Q: What does DFT-r2SCAN give for the point defect Cu_Ni (site 2 of 4) in tetragonal PdNi7 [P4/mmm] (7.14% Cu substitution)?
A: The electronic density of states near the Fermi level (within about 0.4 eV) is 1.158 states/eV per atom, the electron spin polarization in an energy window around E_F is -71.93 %, the total spin magnetic moment of the cell is 9.776 μB and the maximum local spin moment is 0.828 μB.